* diffusion of the pair of substitutional Mo and a vacancy on Al sites along the Σ5 (310)[001] symmetric tilt grain boundary in CsCl-type IrAl: r²SCAN (remark: not checked against measurements; not relaxed in its magnetic state) E_segr vs the same defect in bulk IrAl (<0 = bound) -1.48 eV